First-principles data

Compound & Space group & Theory & Remark & Formation energy referenced to the P-3m1 phases of SnSe2 and HfSe2 [meV/atom] \\
\hline
SnHfSe4 & P2/m & DFT (LDA) & doubtful: it includes the strain energy of another functional's geometry & 58.56 \\